Relaxed structures from a DFT study of interstitial Li at the As core of the 90° Shockley partial in BAs (F-43m)

They can include metastable forms and reference structures, such as a clean host or a free molecule. Learned potentials proposed many of the starting structures, and made any amorphous part.

The defect in the dipole's cell (As288B288Li, charge -2, net moment 1 μB), relaxed in r2SCAN:
577
Lattice="16.5858 -16.6472 0.0114 18.557 16.6472 -0.0169 0 0 13.5337" pbc="T T T"
As 17.342 -14.208 0.033
B 19.249 -13.497 0.03
As 13.298 -11.438 0.021
As 19.156 -11.427 0.02
B 15.248 -10.735 0.022
B 21.069 -10.708 0.013
As 9.279 -8.69 0.016
As 15.206 -8.655 0.016
As 21.035 -8.658 0.009
B 17.162 -7.965 0.015
As 17.177 -5.89 0.015
As 22.967 -5.939 0
B 24.904 -5.309 0.014
B 7.256 -5.175 0.011
B 13.261 -5.178 0.01
B 19.137 -5.202 0.011
As 24.925 -3.288 0.012
As 30.632 -3.198 0.014
As 7.191 -3.081 0.006
As 13.338 -3.09 0.012
As 19.216 -3.129 0.012
B 26.84 -2.624 0.02
B 3.219 -2.431 0.03
B 15.35 -2.416 0.012
B 21.179 -2.445 0.004
As 32.348 -0.372 0.016
As 15.565 -0.34 0.026
B 17.547 0.349 0.012
B 30.394 0.278 0.041
B 1.014 0.352 0.05
As 17.784 2.423 0.012
As 30.055 2.405 0.005
As 6.495 2.488 0.009
As 12.061 2.555 0.025
B 19.774 3.115 0.01
B 31.988 3.136 0.019
B 13.996 3.181 0.01
As 25.837 5.12 -0.008
As 14.073 5.232 0.006
As 19.883 5.191 0.008
B 27.837 5.83 0
B 16.016 5.908 0.006
B 21.868 5.871 0.008
As 16.049 7.969 0.005
As 21.902 7.957 0.006
B 12.189 8.648 0.002
B 23.873 8.649 0.006
B 17.991 8.663 0.004
As 12.177 10.688 0.008
As 17.974 10.734 0.005
As 23.858 10.746 0.004
B 14.098 11.394 -0.001
B 19.914 11.432 0.005
As 19.841 13.507 0.009
B 15.94 14.184 0.005
As 3.005 -0.339 0.076
B 6.747 0.392 0.082
B 11.6 0.571 0.299
Li 28.201 0.933 0.494
B 9.95 0.566 0.995
As 9.327 2.543 1.528
As 10.302 -3.009 1.592
B 7.364 5.97 1.643
As 14.431 -14.22 1.728
B 16.35 -13.501 1.723
As 16.245 -11.429 1.714
As 22.043 -11.397 1.695
B 12.263 -10.787 1.712
B 18.178 -10.731 1.711
As 12.238 -8.676 1.702
As 18.138 -8.66 1.706
As 23.931 -8.647 1.677
B 8.289 -7.971 1.708
B 14.212 -7.971 1.709
B 20.077 -7.963 1.702
B 25.875 -8 1.693
As 25.872 -5.974 1.698
As 14.227 -5.876 1.709
As 20.09 -5.899 1.702
As 8.289 -5.844 1.698
B 27.796 -5.286 1.712
B 16.209 -5.195 1.708
B 22.036 -5.222 1.694
B 10.279 -5.129 1.651
As 22.099 -3.155 1.697
As 27.792 -3.245 1.721
As 4.247 -3.106 1.723
As 16.288 -3.115 1.713
B 24.049 -2.503 1.696
B 29.7 -2.538 1.715
B 6.202 -2.367 1.733
B 12.383 -2.355 1.685
B 18.275 -2.427 1.707
As 18.454 -0.351 1.713
As 24.164 -0.409 1.687
B 26.188 0.248 1.739
B 20.439 0.336 1.699
B 33.256 0.341 1.712
B 14.687 0.365 1.729
As 26.671 2.319 1.74
As 14.893 2.442 1.704
As 20.724 2.406 1.701
As 3.648 2.453 1.714
B 28.903 2.982 1.71
B 16.855 3.128 1.704
B 22.765 3.072 1.699
B 5.522 3.195 1.692
B 11.177 3.309 1.685
As 28.832 5.111 1.696
As 16.96 5.2 1.698
As 22.849 5.16 1.698
As 11.203 5.313 1.69
B 24.854 5.822 1.703
B 13.14 5.942 1.694
B 18.923 5.892 1.698
As 24.875 7.945 1.697
As 13.156 7.98 1.695
As 18.962 7.968 1.697
B 15.087 8.665 1.695
B 20.922 8.661 1.697
As 15.069 10.72 1.696
As 20.909 10.745 1.698
B 16.993 11.424 1.696
B 22.864 11.453 1.697
As 16.921 13.492 1.698
B 18.835 14.199 1.699
As 18.634 16.291 1.708
As 29.484 -0.509 1.766
As 12.724 -0.283 1.77
B 3.977 0.374 1.779
As 6.041 -0.267 1.874
As 9.844 -0.238 3.03
B 9.403 -2.301 3.293
B 8.351 3.28 3.251
As 8.332 5.302 3.313
As 17.344 -14.206 3.416
B 19.25 -13.491 3.414
As 13.293 -11.451 3.403
As 19.157 -11.425 3.403
B 15.244 -10.741 3.403
B 21.075 -10.718 3.394
As 9.278 -8.691 3.397
As 15.206 -8.661 3.399
As 21.04 -8.662 3.391
B 11.249 -7.959 3.388
B 17.162 -7.968 3.398
B 22.97 -7.975 3.375
As 17.179 -5.893 3.397
As 22.972 -5.934 3.384
As 11.255 -5.839 3.371
B 24.912 -5.302 3.381
B 13.249 -5.162 3.401
B 19.138 -5.202 3.394
B 7.308 -5.115 3.399
As 24.931 -3.277 3.383
As 30.642 -3.201 3.408
As 13.305 -3.066 3.41
As 19.219 -3.13 3.395
As 7.298 -2.977 3.396
B 26.84 -2.592 3.428
B 3.201 -2.435 3.407
B 15.333 -2.408 3.409
B 21.181 -2.446 3.391
As 21.347 -0.371 3.392
As 32.365 -0.369 3.415
As 2.981 -0.342 3.424
As 15.538 -0.333 3.448
B 23.309 0.28 3.399
B 30.412 0.292 3.391
B 1.007 0.353 3.409
B 11.786 0.396 3.444
B 17.538 0.352 3.421
As 23.698 2.345 3.418
As 17.785 2.425 3.398
As 30.008 2.359 3.391
As 12.024 2.483 3.373
As 6.473 2.557 3.398
B 13.972 3.145 3.392
B 19.777 3.117 3.392
B 31.947 3.121 3.39
As 25.839 5.116 3.418
As 14.06 5.212 3.385
As 19.887 5.195 3.389
B 27.839 5.828 3.394
B 16.009 5.895 3.389
B 21.874 5.877 3.388
B 10.251 5.973 3.375
As 10.252 7.997 3.382
As 16.044 7.961 3.387
As 21.91 7.969 3.387
B 12.192 8.653 3.385
B 17.987 8.658 3.389
B 23.888 8.668 3.386
As 12.182 10.691 3.388
As 17.97 10.729 3.388
As 23.886 10.78 3.384
B 14.104 11.393 3.395
B 19.908 11.428 3.388
As 19.832 13.503 3.39
B 15.949 14.186 3.393
B 25.795 2.992 3.469
As 26.618 -0.584 3.577
B 6.93 0.562 3.699
B 8.572 0.558 4.406
As 9.19 2.524 4.929
As 10.289 -3.009 5.043
As 24.294 -0.537 4.996
B 7.372 5.958 5.03
As 14.413 -14.224 5.108
B 16.339 -13.506 5.107
As 16.24 -11.433 5.098
As 22.041 -11.387 5.093
B 12.284 -10.754 5.091
B 18.175 -10.734 5.095
As 12.252 -8.66 5.081
As 18.135 -8.663 5.09
As 23.936 -8.648 5.063
B 8.287 -7.975 5.09
B 14.22 -7.962 5.089
B 20.075 -7.968 5.084
B 25.873 -7.981 5.08
As 8.289 -5.851 5.087
As 14.235 -5.875 5.086
As 20.087 -5.906 5.084
As 25.87 -5.95 5.084
B 27.807 -5.296 5.092
B 16.215 -5.194 5.088
B 22.03 -5.232 5.077
B 10.272 -5.13 5.068
As 27.797 -3.265 5.101
As 22.092 -3.178 5.079
As 4.226 -3.124 5.09
As 16.299 -3.118 5.09
B 24.033 -2.553 5.07
B 29.667 -2.499 5.087
B 6.16 -2.371 5.086
B 18.285 -2.426 5.087
B 12.333 -2.349 5.124
As 18.478 -0.351 5.097
As 29.523 -0.404 5.079
B 20.453 0.341 5.085
B 33.284 0.342 5.102
B 3.854 0.37 5.13
As 26.991 2.328 5.118
As 14.878 2.442 5.093
As 20.718 2.413 5.086
As 3.644 2.46 5.096
B 16.85 3.124 5.087
B 22.738 3.091 5.087
B 28.965 3.074 5.089
B 5.526 3.215 5.095
B 11.127 3.18 5.06
As 11.175 5.24 5.061
As 16.958 5.199 5.083
As 22.842 5.173 5.082
As 28.883 5.161 5.081
B 24.842 5.85 5.088
B 13.119 5.908 5.075
B 18.923 5.889 5.082
As 13.144 7.959 5.075
As 18.961 7.965 5.08
As 24.87 7.957 5.08
B 15.083 8.646 5.079
B 20.92 8.655 5.08
As 15.071 10.702 5.079
As 20.904 10.737 5.079
B 16.993 11.42 5.081
B 22.856 11.44 5.077
As 16.928 13.491 5.083
B 18.844 14.2 5.086
As 18.666 16.295 5.099
As 5.804 -0.288 5.178
As 12.49 -0.259 5.245
B 27.547 0.289 5.16
B 14.567 0.372 5.151
As 8.678 -0.267 6.409
B 9.135 -2.331 6.668
B 23.407 0.291 6.721
As 23.731 2.356 6.747
B 8.348 3.26 6.662
As 8.323 5.287 6.716
B 10.249 5.953 6.749
As 17.342 -14.207 6.802
B 19.249 -13.495 6.798
As 13.29 -11.449 6.788
As 19.158 -11.424 6.787
B 15.241 -10.74 6.789
B 21.072 -10.702 6.78
As 9.281 -8.689 6.782
As 15.204 -8.658 6.784
As 21.041 -8.65 6.776
B 11.254 -7.969 6.77
B 17.161 -7.966 6.782
B 22.974 -7.964 6.758
As 11.269 -5.86 6.753
As 17.178 -5.889 6.782
As 22.982 -5.919 6.767
B 24.923 -5.269 6.778
B 7.256 -5.174 6.778
B 13.261 -5.177 6.778
B 19.14 -5.2 6.778
As 24.956 -3.228 6.777
As 30.637 -3.204 6.772
As 7.191 -3.081 6.773
As 13.338 -3.09 6.779
As 19.223 -3.126 6.779
B 26.888 -2.597 6.804
B 3.22 -2.431 6.799
B 15.351 -2.416 6.78
B 21.192 -2.444 6.77
As 21.399 -0.371 6.752
As 32.352 -0.372 6.782
As 3.008 -0.339 6.849
As 15.566 -0.34 6.795
B 30.395 0.286 6.786
B 1.02 0.353 6.825
B 6.747 0.393 6.849
B 17.551 0.35 6.781
As 17.785 2.423 6.78
As 30.001 2.36 6.788
As 6.496 2.488 6.776
As 12.06 2.555 6.791
B 25.82 3.001 6.764
B 19.775 3.115 6.779
B 31.942 3.12 6.785
B 13.995 3.182 6.776
As 25.845 5.119 6.763
As 14.072 5.233 6.772
As 19.884 5.191 6.776
B 27.84 5.833 6.768
B 16.016 5.908 6.773
B 21.869 5.872 6.776
As 10.25 7.984 6.754
As 16.049 7.969 6.772
As 21.902 7.958 6.774
B 12.191 8.643 6.766
B 17.991 8.663 6.772
B 23.873 8.65 6.773
As 12.182 10.68 6.771
As 17.975 10.733 6.773
As 23.858 10.747 6.77
B 14.101 11.389 6.762
B 19.914 11.432 6.773
As 19.842 13.507 6.778
B 15.943 14.184 6.77
As 27.064 -0.591 6.925
B 11.599 0.571 7.066
B 9.949 0.566 7.762
As 9.327 2.542 8.294
As 23.932 -8.646 8.443
B 10.279 -5.128 8.418
As 10.302 -3.009 8.359
As 29.44 -0.513 8.415
B 7.364 5.971 8.41
As 14.417 -14.22 8.487
B 16.342 -13.503 8.489
As 16.242 -11.431 8.48
As 22.044 -11.396 8.462
B 12.258 -10.788 8.476
B 18.176 -10.731 8.477
As 12.237 -8.677 8.468
As 18.139 -8.659 8.472
B 8.29 -7.969 8.473
B 14.211 -7.971 8.476
B 20.079 -7.96 8.469
B 25.873 -7.998 8.458
As 25.871 -5.97 8.463
As 14.228 -5.876 8.476
As 20.095 -5.895 8.468
As 8.29 -5.843 8.464
B 27.804 -5.317 8.482
B 16.21 -5.194 8.475
B 22.043 -5.215 8.461
As 27.806 -3.293 8.497
As 4.247 -3.106 8.49
As 16.291 -3.114 8.479
As 22.114 -3.147 8.464
B 24.067 -2.488 8.467
B 29.697 -2.545 8.468
B 6.202 -2.367 8.501
B 12.383 -2.355 8.452
B 18.28 -2.426 8.472
As 18.47 -0.352 8.475
As 24.222 -0.402 8.451
As 12.723 -0.283 8.536
B 20.469 0.336 8.46
B 26.207 0.277 8.522
B 33.245 0.341 8.479
B 3.98 0.374 8.548
B 14.686 0.366 8.495
As 26.742 2.299 8.486
As 14.893 2.443 8.47
As 20.735 2.406 8.465
As 3.649 2.453 8.481
B 28.877 2.966 8.467
B 16.854 3.128 8.471
B 22.774 3.07 8.462
B 5.523 3.196 8.459
B 11.176 3.309 8.451
As 28.831 5.105 8.461
As 16.959 5.201 8.465
As 22.853 5.16 8.463
As 11.203 5.312 8.457
B 24.857 5.827 8.467
B 13.14 5.941 8.461
B 18.922 5.893 8.465
As 24.876 7.947 8.463
As 13.157 7.977 8.461
As 18.961 7.968 8.465
B 15.087 8.665 8.463
B 20.922 8.661 8.464
As 15.068 10.721 8.463
As 20.909 10.744 8.466
B 16.992 11.424 8.464
B 22.864 11.453 8.465
As 16.918 13.492 8.464
B 18.832 14.199 8.467
As 18.628 16.291 8.479
As 6.043 -0.267 8.642
As 9.844 -0.238 9.797
B 8.351 3.279 10.017
B 22.969 -7.975 10.142
As 11.255 -5.838 10.138
B 24.912 -5.299 10.149
B 9.403 -2.3 10.06
B 30.321 0.291 10.141
As 29.988 2.364 10.146
As 12.023 2.484 10.139
As 8.332 5.301 10.079
B 10.251 5.972 10.14
As 10.251 7.995 10.147
As 17.343 -14.207 10.179
B 19.25 -13.492 10.179
As 13.289 -11.453 10.167
As 19.157 -11.425 10.168
B 15.241 -10.744 10.169
B 21.075 -10.718 10.16
As 9.279 -8.689 10.163
As 15.205 -8.662 10.165
As 21.039 -8.661 10.158
B 11.249 -7.958 10.154
B 17.161 -7.968 10.164
As 17.179 -5.892 10.162
As 22.973 -5.933 10.151
B 13.249 -5.162 10.167
B 19.139 -5.201 10.159
B 7.308 -5.115 10.166
As 24.939 -3.271 10.154
As 30.631 -3.195 10.174
As 13.305 -3.065 10.176
As 19.222 -3.128 10.16
As 7.298 -2.977 10.163
B 26.855 -2.601 10.182
B 3.2 -2.435 10.174
B 15.333 -2.408 10.174
B 21.187 -2.444 10.156
As 21.37 -0.37 10.163
As 32.315 -0.374 10.16
As 2.979 -0.342 10.192
As 15.54 -0.333 10.211
B 23.343 0.287 10.161
B 1.004 0.353 10.175
B 11.786 0.396 10.211
B 17.542 0.352 10.182
As 23.712 2.349 10.18
As 17.786 2.425 10.162
As 6.473 2.557 10.165
B 25.807 3.001 10.191
B 13.971 3.146 10.159
B 19.778 3.115 10.155
B 31.937 3.115 10.153
As 25.841 5.119 10.178
As 14.06 5.212 10.153
As 19.887 5.194 10.154
B 27.839 5.833 10.155
B 16.008 5.896 10.156
B 21.874 5.877 10.152
As 16.043 7.962 10.154
As 21.911 7.968 10.152
B 12.193 8.644 10.155
B 17.986 8.658 10.156
B 23.888 8.668 10.152
As 12.183 10.677 10.161
As 17.969 10.73 10.155
As 23.886 10.78 10.151
B 14.098 11.395 10.162
B 19.907 11.427 10.156
As 19.83 13.502 10.156
B 15.938 14.186 10.158
As 26.639 -0.586 10.299
B 6.931 0.562 10.466
B 8.573 0.558 11.173
As 9.19 2.524 11.696
As 12.253 -8.659 11.848
As 23.934 -8.652 11.829
B 25.871 -7.987 11.845
As 25.865 -5.959 11.85
B 22.026 -5.236 11.844
B 10.273 -5.13 11.835
As 22.085 -3.181 11.847
As 10.29 -3.009 11.81
B 24.026 -2.569 11.847
As 24.262 -0.543 11.828
B 20.446 0.342 11.845
As 20.716 2.413 11.849
B 22.734 3.091 11.845
B 28.967 3.086 11.845
B 11.127 3.18 11.827
As 11.175 5.24 11.828
As 16.958 5.198 11.849
As 22.84 5.173 11.847
As 28.88 5.169 11.844
B 24.841 5.85 11.849
B 13.119 5.907 11.844
B 18.923 5.888 11.847
B 7.371 5.956 11.796
As 13.144 7.958 11.846
As 18.961 7.964 11.846
As 24.869 7.957 11.846
B 15.081 8.649 11.846
B 20.921 8.655 11.846
As 15.067 10.706 11.847
As 20.904 10.737 11.845
B 16.991 11.422 11.847
B 22.856 11.44 11.843
As 16.922 13.494 11.849
As 14.417 -14.224 11.863
B 16.342 -13.507 11.87
As 16.24 -11.434 11.863
As 22.04 -11.389 11.86
B 12.285 -10.753 11.857
B 18.174 -10.735 11.861
As 18.134 -8.664 11.856
B 8.287 -7.975 11.856
B 14.221 -7.962 11.855
B 20.073 -7.97 11.85
As 8.289 -5.851 11.854
As 14.235 -5.875 11.853
As 20.084 -5.909 11.851
B 27.802 -5.303 11.859
B 16.215 -5.194 11.854
As 27.785 -3.274 11.867
As 4.226 -3.125 11.857
As 16.299 -3.118 11.855
B 29.652 -2.506 11.865
B 6.16 -2.372 11.853
B 18.284 -2.427 11.852
B 12.334 -2.349 11.89
As 18.475 -0.351 11.858
As 29.481 -0.419 11.863
As 5.804 -0.288 11.944
B 27.515 0.277 11.885
B 33.254 0.34 11.856
B 3.854 0.369 11.896
B 14.568 0.372 11.916
As 26.982 2.339 11.858
As 14.878 2.441 11.859
As 3.643 2.459 11.861
B 16.851 3.123 11.852
B 5.525 3.214 11.861
B 18.84 14.2 11.851
As 18.651 16.293 11.856
As 12.491 -0.259 12.011
As 8.678 -0.267 13.176
B 9.135 -2.331 13.434
As 26.514 -0.636 13.428
B 8.348 3.259 13.429
B 11.254 -7.97 13.537
B 22.966 -7.977 13.525
As 11.269 -5.861 13.52
As 21.355 -0.37 13.529
B 23.332 0.284 13.494
As 23.7 2.348 13.513
B 25.791 3 13.52
As 8.323 5.287 13.483
B 10.249 5.952 13.516
As 10.25 7.983 13.521
